{"compound": "Ga4CdSb4S", "space_group": "R3m", "system": "temperature: 300, mass of: Sb, mass: 74.9", "method": "Boltzmann equation in r2SCAN+rVV10, with Sb's mass set to 74.9", "off-diagonal share of the phonon thermal conductivity at 300 K from r2SCAN Boltzmann transport with one atomic species assigned a different mass [%]": 1.08, "Γ_4ph/Γ_total of heat-carrying phonons at 300 K (r2SCAN, BTE, mass of one element changed) [%]": 16.3, "Λ50 at 300 K (phonon BTE, r2SCAN, mass of one element changed) [nm]": 101.0, "r2SCAN phonon thermal conductivity in the a direction at 300 K from Boltzmann transport theory with one element's mass artificially altered [W/mK]": 13.45, "b-axis lattice thermal conductivity at 300 K (BTE, r2SCAN) with the atomic mass of one element changed [W/mK]": 13.45, "c-axis lattice thermal conductivity at 300 K from the Boltzmann transport equation in r2SCAN with the atomic mass of one element altered [W/mK]": 7.77}
{"compound": "wakefieldite-(Nd) (neodymium vanadate)", "method": "DFT (r2SCAN)", "ΔEf [eV per atom]": -3.3}